First-principles data

Task: estimate the r2SCAN result for cubic Pb₂Ac₂O₇ in Fd3̄m, No. 227.
Answer: formation energy per atom -2.31 eV atom⁻¹